DFT results

formula, case, theory, remark, 0/-1 CTL relative to the In₀.₅Ga₀.₅As VBM [eV]
interstitial O near the Al₂O₃/As-terminated In₀.₅Ga₀.₅As(001) interface, "0.4 Å into the In0.5Ga0.5As from interface 1, the upper As-terminated (001) face of In0.5Ga0.5As against Al2O3, bonded to 3 Al at charge 0, bonded to 3 Al at charge -2", HISS, one site in one model; one charge is only metastable; the defect moves or rebonds away from this site; its depth differs with its charge; the same calculation in HSE06 missed its lab check, -0.89